DFT results

When intermetallic Hf2Au (I4/mmm, #139) is calculated with DFT (LDA), the electronic DOS in a window of about ±0.2 eV centered on the Fermi energy is 0.353 states/eV per atom and the mean Fermi velocity ⟨vF⟩ is 5.233 10⁵ m/s. Measurements on In2O (phase not stated) at ambient pressure find a density of 6.99 g/cm³. When indium(I) oxide (In2O) (Pn-3m, #224) (at 2 GPa) is calculated with DFT (LDA), the lattice parameter a is 4.915 angstrom, the calculated density is 6.873 g/cm³ and the mean nearest-neighbour distance is 2.128 angstrom. We ran DFT-PBE on intermetallic Fe2Pt2PdNi (Cm, #8) (+2.4% uniaxial deformation along [100]) and found that its calculated band gap is 0.0 eV. When In2Ca2AsSb (P4mm, #99) (in the unit cell of Hg2Ca2AsSb) is calculated with DFT-PBE, the electronic DOS in a window of about ±0.2 eV centered on the Fermi energy is 0.584 states/eV per atom. When lanthanum scandium hafnium oxide (LaScHf2O7) (Immm, #71) (C2 chemical order, 67% hetero-pairs) is calculated with SevenNet-0 (machine-learned potential) (remark: doubtful: the cells may differ in a second way, such as a distortion that only some of them made, so their differences needn't come from the stated change), the formation enthalpy is -3.5 eV/atom. When PdAu (R-3m) is calculated with DFT (r2SCAN), the electronic DOS in a window of about ±0.2 eV centered on the Fermi energy is 0.575 states/eV per atom and the mean Fermi velocity ⟨vF⟩ is 5.476 10⁵ m/s. When calcium hafnium tin oxide (Ca2HfSnO6) (C2/m, #12) is calculated with LAK, the hole conductivity effective mass (directional harmonic mean) is 2.247 m_0. When tetragonal strontium dicarbide (I4/mmm, #139) (-3% uniaxial deformation along [110]) is calculated with PET-OMAD-S (machine-learned potential), the lowest zone-center optical phonon frequency (negative if imaginary) is 171.1 1/cm. When indium gallium aluminum arsenide (InGa2Al2As5) (Cm, #8) is calculated with DFT-PBE, the mean atomic volume is 25 Å3/atom. When barium calcium vanadium oxide (Ba2CaV2O8) (R-3m, #166) is calculated with PBE+U, the formation enthalpy is -3.0 eV/atom. When InGaSe2 (P-6m2) is calculated with HSE06@PBE, the calculated band gap is 1.3 eV. When ordered HfS1.75Se0.25 (P3m1, #156) (biaxially strained by -2.25% in the (0001) plane) is calculated with r2SCAN+rVV10, the electron effective mass m* is 0.48 m_0. When ordered Sn0.25Ge0.375Si0.375 (R3m, #160) is calculated with PET-OMat-S (machine-learned potential), the formation enthalpy is 0.1 eV/atom. Measurements on CrSb2 (marcasite/loellingite type, Pnnm) find an ordered moment of 1.94 μB (for Cr, 4 K, neutron diffraction). We ran DFT-PBE on CuAl2-type CrSb2 (I4/mcm) (spins alternating (001) planes) and found that its electronic DOS in a window of about ±0.4 eV centered on the Fermi energy is 0.906 states/eV per atom, its highest spin moment of any atom is 2.762 μ_B and its energy relative to the FM-initialized state is 176.8 meV per Cr atom. When intermetallic CaGa4 (I4/mmm, #139) (in the unit cell of NaGa4) is calculated with DFT-PBE, the electronic DOS in a window of about ±0.2 eV centered on the Fermi energy is 0.328 states/eV per atom, the directionally averaged bare plasma frequency is 5.627 eV, the in-plane Drude plasma frequency is 6.264 eV, the ħω_p,c is 4.062 eV, the direction-averaged ρλ is 14.76 10⁻¹⁶ Ω m² and the basal-plane ρλ is 12.58 10⁻¹⁶ Ω m². We ran PET-OMat-S+D3(BJ) (machine-learned potential) on ordered MoS1.25Se0.75 (P3m1, #156) (biaxially strained by +1.2% in the (0001) plane) and found that its mean atomic volume is 19 Å3/atom.